First-principles data

At the PET-OMAD-S (machine-learned potential) level, Sn2GePb5 (Cmm2, orthorhombic) (ε_biax = +1% in the (001) plane) shows an energy relative to the unstrained cell of 0.764 meV/atom and a mean in-plane stress, positive in tension of 0.323 GPa.